First-principles data

crystal, system, method, length of the new Ge-N bond in the product [Å], length of the new Ge-H bond in the product [Å]
H-covered GaN(000-1), "reaction GeH4(g) + H* → GeH3* + H2(g) (exchange with a surface group; the molecule's Ge atom gives one of its own H atoms to the leaving group, and takes the surface's) at a surface N atom, H on three top atoms in four, 1.05 nm² cell", r²SCAN+rVV10, 1.87, 1.53